We ran LAK on r2SCAN geometries on an O atom (neighbours Ga at 1.87 Å (which has 4 O), In at 2.03 Å (5 O), In at 2.19 Å (5 O); 2.39 Å from the defect) at an O vacancy (charge +2; the missing O was bonded to 1 In and 2 Zn; nearest metals Zn at 2.2 Å, In at 2.4 Å, Zn at 3.0 Å, Ga at 3.1 Å and Ga at 3.2 Å) in reduced-density amorphous InGaZnO4 (ρ = 5.24 g cm⁻³) (remark: such values missed their lab check; a learned potential made the glass; the sign means little, as η is near 1) and found that its ¹⁷O quadrupole coupling C_Q (eQV_zz/h) is -4.05 MHz and its EFG asymmetry parameter η is 0.96.